DFT results

LAK + defect scattering theory run on monoclinic CuAl (C2/m), Si atom occupying an Al lattice site, Al 2d site, unit cell with β = 125° (remark: not checked against measurements) finished: residual resistivity in the dilute limit (averaged over directions) = 2.08 μΩ cm per at.%